Computed values

* HfRu6P4(11-22) surface [P-6m2, No. 187]: DFT (r2SCAN) work function 4.40 eV